## polar o-Hf₀.₅Zr₀.₅O₂ with 6.25% of the cations replaced by Ce, (001) film at -2% biaxial strain, one quasi-random Hf15Zr15Ce2O64 cell, uniform polarization reversal with oxygen crossing the cation planes, through Pbcm
r²SCAN results
remark: not checked against measurements
switching barrier: 137.3 meV per formula unit
energy of the reversed state relative to the start, with the dopants left in place: -0.2 meV per formula unit
spontaneous polarization (half the charge switched along c): 68.4 μC/cm²

## polar orthorhombic (Pca21) ZrO₂ with In on 6.25% of the cation sites and Ta on 6.25% of the cation sites, stress-free, one quasi-random Zr28In2Ta2O64 cell, uniform polarization reversal through the tetragonal structure
r²SCAN+rVV10 results
remark: not checked against measurements
switching barrier: 42.7 meV per formula unit
energy of the reversed state relative to the start, with the dopants left in place: -1.4 meV per formula unit
spontaneous polarization (half the charge switched along c): 53.4 μC/cm²

## wurtzite AlN with La on 4.17% of the cation sites, stress-free, one quasi-random Al46La2N48 cell, lowest unconstrained path found for polarization reversal in 48 formula units
r²SCAN results
remark: not checked against measurements
switching barrier: 75.4 meV per formula unit

## polar o-ZrO₂ with 6.25% of the cations replaced by Si, (111) film at 0% biaxial strain, one quasi-random Zr30Si2O64 cell, lowest unconstrained path found for polarization reversal in 32 formula units
r²SCAN+rVV10 results
remark: not checked against measurements; the path passes a structure below both polar states
switching barrier: 4.5 meV per formula unit

## wz-AlN:Mg,Ta with 25% Mg and 12.5% Ta as percentages of all cation sites, (0001) film at +3% biaxial strain, one quasi-random Al30Mg12Ta6N48 cell, lowest unconstrained path found for polarization reversal in 48 formula units
r²SCAN+rVV10 results
remark: not checked against measurements
switching barrier: 47.1 meV per formula unit

## polar Pca2₁ phase of HfO₂ with 12.5 cat.% Al and compensating vacancies on 3.12% of O sites, the Al filling adjacent cation planes perpendicular to b in turn, stress-free, Hf28Al4O62 cell, lowest unconstrained path found for polarization reversal in 32 formula units
GGA-PBEsol results
remark: not checked against measurements
switching barrier: 22.0 meV per formula unit

## wz-AlN:Ca,Si with 8.33% Ca and 8.33% Si as percentages of all cation sites, (0001) film at -3% biaxial strain, one quasi-random Al40Ca4Si4N48 cell, uniform polarization reversal through the layered hexagonal structure
r²SCAN+rVV10 results
remark: not checked against measurements
switching barrier: 688.1 meV per formula unit
energy of the reversed state relative to the start, with the dopants left in place: 0.9 meV per formula unit
spontaneous polarization (half the charge switched along c): 147.2 μC/cm²

## vacancy-compensated Sm-doped Pca2₁ HfO₂, Sm on 6.25% of cation sites and vacancies on 1.56% of O sites, stress-free, one quasi-random Hf30Sm2O63 cell, lowest unconstrained path found for polarization reversal in 32 formula units
r²SCAN+rVV10 results
remark: not checked against measurements
switching barrier: 48.1 meV per formula unit